At the r2SCAN+rVV10 level, hexagonal La(0001)/scheelite-type CaWO₄(112) shows a d_min (film–substrate) of 2.37 Å and a dipole-induced potential shift at the interface of -0.315 eV.
At the r2SCAN+rVV10 level, hexagonal Ti₂InN(0001)/rhombohedral KLaTe₂(0001) shows a d_min (film–substrate) of 3.45 Å and a dipole-induced potential shift at the interface of 2.24 eV.
According to r2SCAN+rVV10, cubic CaO(100)/SiO₂(001) [I4̄2d] has a d_min (film–substrate) of 1.71 Å.
At the r2SCAN+rVV10 level, cubic YbHg(111)/cubic AlSb(111)B, coincidence cell 2 shows a d_min (film–substrate) of 2.77 Å and a dipole-induced potential shift at the interface of -1.41 eV.
At the r2SCAN+rVV10 level, hexagonal Ti(0001)/cubic CdSe(110) shows a d_min (film–substrate) of 2.49 Å and a dipole-induced potential shift at the interface of 0.350 eV.
At the r2SCAN+rVV10 level, cubic ZrC(100)/B2 TlCl(100) shows a d_min (film–substrate) of 2.76 Å and a dipole-induced potential shift at the interface of 0.831 eV.
According to r2SCAN+rVV10, cubic SrF₂(110)/trigonal SiO₂(011̄1) has a d_min (film–substrate) of 1.59 Å.
At the r2SCAN+rVV10 level, hexagonal Mg(0001)/hexagonal MoN(101̄0), coincidence cell 3 shows a d_min (film–substrate) of 2.01 Å.
At the r2SCAN+rVV10 level, cubic KMgF₃(100)/cubic C(100), coincidence cell 2 shows a d_min (film–substrate) of 1.39 Å.
According to r2SCAN+rVV10, F-43m CdS(110) on Fd-3m Ge(100), fit 2 has a d_min (film–substrate) of 2.29 Å and a dipole-induced potential shift at the interface of 0.155 eV.
At the r2SCAN+rVV10 level, α-Al(100)/cubic SrTiO₃(100) shows a d_min (film–substrate) of 1.94 Å and a dipole-induced potential shift at the interface of 0.182 eV.
At the r2SCAN+rVV10 level, orthorhombic FeAl₃Si₂(001)/cubic BaZrO₃(100) shows a d_min (film–substrate) of 1.80 Å and a dipole-induced potential shift at the interface of 4.31 eV.
At the r2SCAN+rVV10 level, cubic VN(100)/cubic BaZrO₃(100) shows a d_min (film–substrate) of 2.14 Å and a dipole-induced potential shift at the interface of 0.986 eV.
According to r2SCAN+rVV10, Pm-3m LaZn(110) on F-43m BP(110) has a d_min (film–substrate) of 2.26 Å and a dipole-induced potential shift at the interface of -2.36 eV.
At the r2SCAN+rVV10 level, oP₁₀-CrB₄(101)/trigonal BaMg₂As₂(0001) shows a d_min (film–substrate) of 2.25 Å and a dipole-induced potential shift at the interface of 2.25 eV.
According to r2SCAN+rVV10, α-W(110)/trigonal SrSb₂O₆(101̄1) has a d_min (film–substrate) of 2.00 Å and a dipole-induced potential shift at the interface of 0.897 eV.
At the r2SCAN+rVV10 level, tetragonal Ti₅Si₄(100)/cubic BAs(111)A, coincidence cell 4 shows a d_min (film–substrate) of 2.00 Å and a dipole-induced potential shift at the interface of -0.171 eV.
According to r2SCAN+rVV10, cubic NbN(100)/cubic LiCl(100) has a d_min (film–substrate) of 2.03 Å and a dipole-induced potential shift at the interface of -0.157 eV.
At the r2SCAN+rVV10 level, cubic SrHg(110)/cubic SrF₂(110) shows a d_min (film–substrate) of 2.58 Å and a dipole-induced potential shift at the interface of 2.12 eV.
According to r2SCAN+rVV10, hexagonal La(0001)/orthorhombic AlGaN₂(010) [wurtzite (10-10)] has a d_min (film–substrate) of 2.53 Å and a dipole-induced potential shift at the interface of -0.762 eV.
According to r2SCAN+rVV10, perovskite Ti₃AlN(110)/tetragonal SnO₂(100) has a d_min (film–substrate) of 1.86 Å and a dipole-induced potential shift at the interface of -1.77 eV.
According to r2SCAN+rVV10, tetragonal TaAs(001)/orthorhombic CaTiO₃(010) has a d_min (film–substrate) of 2.04 Å and a dipole-induced potential shift at the interface of 0.295 eV.
At the r2SCAN+rVV10 level, L12 Ni₃Si(100)/cubic SrTiO₃(100) shows a d_min (film–substrate) of 1.92 Å and a dipole-induced potential shift at the interface of 0.807 eV.
According to r2SCAN+rVV10, Cu3Au-type NbIr₃(110)/orthorhombic MoO₃(100) has a d_min (film–substrate) of 1.85 Å and a dipole-induced potential shift at the interface of -2.59 eV.